DFT results

diffusion of tin along the Σ3 (111)[1-10] symmetrical tilt grain boundary in face-centered cubic rhodium
functional: r2SCAN
remark: this method missed its lab check
segregation energy from its most stable site in bulk Rh (negative if bound): -0.04 eV

interface diffusion of Mo along the Rh(111)‖3C-SiC(111) coincidence interface (Si-terminated 3C-SiC), domain-matched at 4:3 surface unit cells, 30° twist, SiC carrying strains of 0.7% and 0.7%
functional: RPBE
remark: the same calculation in r2SCAN missed its lab check; an idealized interface
segregation energy from its most stable site in bulk Rh (negative if bound): -0.08 eV

Bi diffusion along the Rh(111)/O-terminated α-quartz SiO2(0001) coincidence interface, domain-matched at 13:4 surface unit cells, 13.9° twist, SiO2 carrying strains of -1.5% and -1.5%
functional: r2SCAN
remark: this method missed its lab check; an idealized interface; metastable, as the host can rebuild around the defect; the defect probably lies lower away from the interface
segregation energy from its most stable site in bulk Rh (negative if bound): -1.84 eV